DFT results

With r2SCAN, we obtain for an O atom (bonded to 1 In, 1 Ga and 1 Zn; 3.61 Å from the defect) at an O vacancy holding two H (charge 0; as two H on metals; the missing O was bonded to 3 In; nearest metals In at 2.1 Å, In at 2.1 Å, In at 2.1 Å, Ga at 3.2 Å and Zn at 3.7 Å) in amorphous In-Ga-Zn oxide (In:Ga:Zn = 1:2:1) (remark: such values missed their lab check; a learned potential made the glass; the sign means little, as η is near 1) a C_Q(¹⁷O) of 4.07 MHz and a η (EFG) of 0.93. With rev-vdW-DF2, we obtain for the reaction Co(CH2CCH2)(CO)3* → Co(CO)3* + CH2CCH2* on Co(0001) (remark: this method missed its lab check) an energy barrier for the surface reaction from the adsorbed initial state of 0.41 eV. With r2SCAN+rVV10, we obtain for a (001) superlattice of perovskite SrTiO3 and SrZrO3 (1 and 1 cation planes in turn, stress-free, space group Pc) (remark: not checked against measurements) an effective coordination number (ECN) of titanium of 5.4, a largest deviation of Ti from its ideal lattice site of 0.16 angstrom, a mean Zr–X distance (X = bonded atom) of 2.078 angstrom, a shortest nearest-neighbour bond length at Zr sites of 2.056 angstrom, an effective coordination number (ECN) of zirconium of 6 and a largest deviation of Zr from its ideal lattice site of 0.04 angstrom. Calculations on the reaction Ru(tmm)(CO)3 → Ru(CO)3* + tmm* (Ru(tmm)(CO)3 = tricarbonyl(trimethylenemethane)ruthenium) at a full inhibitor layer of 1-octanethiol (bound by OctSH → C8H17S* + ½ H2; 6.1 per nm²) on bare Cu(111) (1.48 nm² cell, gas at 10 Pa) with transition-state theory on rev-vdW-DF2//r2SCAN+rVV10 (remark: not checked against measurements; from a constrained structure, not a true saddle; the final products' energy is unknown; the inhibitors move aside, over an unknown barrier; with estimated vibrations) yield a log10 of the net turnover frequency in s⁻¹ at 150 °C, neglecting competing reactions of -103.3, a log10 of the net turnover frequency in s⁻¹ at 250 °C, neglecting competing reactions of -83.6 and a log10 of the net turnover frequency in s⁻¹ at 350 °C, neglecting competing reactions of -70.3. Calculations on the gas-phase ligand-exchange reaction Al(CH3)3 + AlH3 → AlH(CH3)2 + AlH2(CH3) with ωB97X-D3(BJ) yield an Al–C interatomic distance for the bond that reacts in the first reactant of 1.96 angstrom, a Mayer bond order of the reacting Al-C bond in the first reactant of 1.05, a Hirshfeld charge of Al in the first reactant of 0.59 e, a R_Al–H (reacting bond in reactant 2) of 1.59 angstrom, a Mayer bond order (MBO) of the reactive Al–H bond in the second reactant of 0.95 and a Hirshfeld charge on Al in the second reactant of 0.49 e. With HSE06 on r2SCAN+rVV10 geometries, we obtain for layered hexagonal GaN doped with 41.7 cat% In, held flat (stress-free, one quasi-random Ga28In20N48 cell) (remark: this method missed its lab check) a calculated VBM–CBM gap (counting any defect levels) of 1.79 eV. Calculations on a Zn atom (neighbours O at 1.91, 1.96 and 1.97 Å; nearest metal Zn at 2.66 Å; 1.71 Å from the defect) at an O vacancy (charge +1; the missing O was bonded to 2 In and 2 Zn; nearest metals Zn at 1.7 Å, In at 2.1 Å, In at 2.2 Å, Zn at 2.9 Å and Zn at 3.4 Å) in amorphous 5:1:3 indium-gallium-zinc oxide with LAK on r2SCAN geometries (remark: not checked against measurements; a learned potential made the glass; the structure isn't a minimum in HSE06; it may ionize in a larger cell; the isotropic part lacks core polarization; this form is never the stable one in HSE06) yield a ⁶⁷Zn isotropic hf coupling of 177 MHz, a ⁶⁷Zn hyperfine tensor eigenvalue closest to zero of 168 MHz, a principal ⁶⁷Zn HFCC (middle in magnitude) of 169 MHz and a ⁶⁷Zn hyperfine tensor eigenvalue of greatest magnitude of 193 MHz. Calculations on the reaction Hf-O-H* + HfCl4 → Hf-O-HfCl3* + HCl (next cycle's ligand exchange; following O-H* + HfCl4 → O-HfCl3* + HCl and then O-HfCl3* + H2O → O-HfCl2(OH)* + HCl and then O-HfCl2(OH)* + H2O → O-HfCl(OH)2* + HCl and then O-HfCl(OH)2* + H2O → O-Hf(OH)3* + HCl; the grafted Hf is bonded to one O and one OH of the surface) on α-cristobalite SiO2(101) terminated by 4.9 non-geminal single silanol groups per nm² (1.63 nm² cell) with ωB97M-V//r2SCAN+rVV10 (remark: not checked against measurements) yield a ΔE_ads before reaction (negative if bound) of -2.14 eV, a reaction energy ΔE, separated reactants → separated products of -0.78 eV, an E(adsorbed products) − E(separated reactants), before desorption of -0.91 eV and an E_des of the gaseous product of 0.13 eV. Calculations on the previously adsorbate-free (10-10) face of AlN loaded with 4.3 HF per square nanometer (0.93 nm² cell) with r2SCAN+rVV10 yield a vacuum level offset between the modified and unmodified surfaces (modified minus unmodified), referenced to the bulk-like region of the slab of 1.56 eV. With r2SCAN+rVV10, we obtain for ZrO2 in the monoclinic P21/c phase (clamped to the polar phase's (101) plane at +1% biaxial strain, in its own lowest orientation) an average Born effective charge of Zr of 5.33 e and an average Born effective charge of O of -2.67 e. Calculations on the gas-phase reaction Pd(allyl)(hfac) → Pd(hfac) + allyl (hfac: hexafluoroacetylacetonato) with a collision-limit estimate on PBE0-D3(BJ) (remark: not checked against measurements) yield an upper bound on log10(k∞/s⁻¹) at 200 °C of -10.9, an upper bound on log10(k∞/s⁻¹) at 300 °C of -5.5 and an upper bound on log10(k∞/s⁻¹) at 400 °C of -1.6. With ωB97M-V/SMD//B3LYP-D4, we obtain for the aqueous cleavage of the Si-O bond of Si(CH3)3-OSi(OH)3 (a cluster model of a silylated oxide or low-k film) by water (helped by F⁻) (3 further explicit waters, etchant at 1 mol/L, direct path with no adduct) (remark: this method missed its lab check) an electronic complexation energy (reactant complex minus separated reactants) of -63.8 kJ/mol, an electronic energy of the transition state relative to the separated reactants (Si-O forms, Si-O breaks and H transfer) of 44.0 kJ/mol and an E_elec(PC) rel. to isolated reactants of -53.7 kJ/mol. With B2GP-PLYP-D3(BJ)//ωB97X-D3(BJ), we obtain for the gas-phase dissociative ionization e⁻ + MoCpH(CO)3 → MoH(CO)3 + Cp⁺ + 2 e⁻ (remark: not checked against measurements) a thermochemical threshold at 0 K of 13.54 eV. With LDA, we obtain for monoclinic (P21/c) Hf0.5Zr0.5O2 with Y on 6.25% of the cation sites and compensating vacancies on 1.56% of the O sites (clamped to the polar phase's (001) plane at -2% biaxial strain, in its own lowest orientation, one quasi-random Hf15Zr15Y2O63 cell) (remark: not checked against measurements) a shortest axis of the pseudocubic unit cell of 4.912 angstrom, a bpc (apc ≤ bpc ≤ cpc) of 5.103 angstrom and a longest pseudocubic lattice constant of 5.339 angstrom. With ωB97M-V//ωB97X-D3(BJ), we obtain for gaseous TaF4(NCMe) (name: (acetonitrile)tetrafluorotantalum) (remark: not checked against measurements) an adiabatic electron affinity (AEA) of 1.84 eV. With r2SCAN + a Boltzmann size-effect model, we obtain for Heusler Ni2HfAl ((001) top surface, current along [110], single crystal with fully diffuse surfaces) (remark: not checked against measurements; its bulk resistivity comes from a calculation that missed its lab check) a thin-film resistivity at 295 K and 5 nm thickness of 43.2 μΩ·cm, a thin-film resistivity at 295 K and 10 nm thickness of 40.9 μΩ·cm and a thin-film resistivity at 295 K and 20 nm thickness of 39.7 μΩ·cm. Calculations on Lu2AlSi2 [Immm] (r2SCAN structure, axes a < b < c) with HSE06 yield a mean Fermi velocity vF of 6.87 ×10⁵ m/s. With RPBE//r2SCAN+rVV10, we obtain for the reaction Y* + F* + SiCl4(g) → YCl* + SiFCl3(g) at a top Y atom (originally bonded to 3 O and 3 F) on fluorinated (111) facet of bixbyite Y2O3 carrying 3.1 F per square nanometre (1.94 nm² cell) (remark: not checked against measurements) a reaction energy of the ligand's uptake of -0.28 eV. With r2SCAN+rVV10, we obtain for Gd,F-codoped polar orthorhombic ZrO2 (Pca2₁) with Gd on 6.25% of cation sites and F on 3.12% of anion sites (stress-free, one quasi-random Zr30Gd2O62F2 cell, uniform polarization reversal with oxygen crossing the cation planes, through Pbcm) (remark: this method missed its lab check; real films switch at far lower fields) a forward intrinsic coercive field (maximum-slope estimate from the switching path) of 14.2 MV/cm and an intrinsic coercive field from the maximum slope of the switching path, backward of 13.7 MV/cm. With r2SCAN+rVV10//rev-vdW-DF2, we obtain for CH3* on C-precovered Mo(110), 12.5 C nm⁻² (1.12 nm² cell) (remark: the same calculation in rev-vdW-DF2 missed its lab check on clean surfaces; the surface itself rearranges; the layer rearranges into a lower form than its reference; an adsorbed state may be short-lived; may include a further rebuilding of the surface) an adsorption energy E_ads (negative = bound) of -2.75 eV and a coverage-induced change in adsorption energy from the clean surface (positive if weaker) of -0.10 eV. Calculations on the gas-phase oxidative addition Co(CO)3 + H2O → CoH(OH)(CO)3 with transition-state theory with Eckart tunneling on PW6B95-D3(BJ)//ωB97X-D3(BJ) (remark: the same calculation in ωB97M-V missed its lab check on rates; may be far slower at low pressure) yield a log₁₀ of the second-order rate constant (cm³ molecule⁻¹ s⁻¹) in the infinite-pressure limit at 100 °C of -27.6, a log₁₀ of the second-order rate constant (cm³ molecule⁻¹ s⁻¹) in the infinite-pressure limit at 200 °C of -24.4, a log₁₀ of the second-order rate constant (cm³ molecule⁻¹ s⁻¹) in the infinite-pressure limit at 300 °C of -22.2 and a log₁₀ of the second-order rate constant (cm³ molecule⁻¹ s⁻¹) in the infinite-pressure limit at 400 °C of -20.7. With LDA on r2SCAN+rVV10 geometries, we obtain for a shorted capacitor of polar (Pca21) Hf0.5Zr0.5O2 (001) between Ti-ended TiN(111) electrodes (8 cation planes thick, ordered alloy, rock-salt TiN strained to fit the film, abrupt single-domain model, polarization counted from cubic fluorite, with 1 O removed for each outermost cation at its top interface) (remark: not checked against measurements; an energy is sensitive to spin) a net energy change on reversing the polarization from down to up of 0.05 J m⁻². Calculations on gaseous n-C3F7⁺ (singlet, cation of: heptafluoropropyl radical) with ωB97X-D3(BJ) yield a shortest C–F bond length of 1.236 angstrom, a maximum C–F bond length of 1.330 angstrom, a length of the shortest C-C bond of 1.569 angstrom and a d_max(C–C bond) of 1.576 angstrom. Calculations on an O atom (bonded to 2 Si at 1.61 to 1.62 Å with an angle of 125°; 1.3 Å into the amorphous SiO2 from the interface) in a stack of amorphous Al2O3/amorphous SiO2 heterostructure with r2SCAN ΔSCF on HSE06 geometries (remark: atoms' shifts narrowly missed their lab check; one small model of the interface; includes this model's interface dipole) yield a ΔBE(O 1s) vs. the amorphous Al2O3 interior mean of 0.61 eV.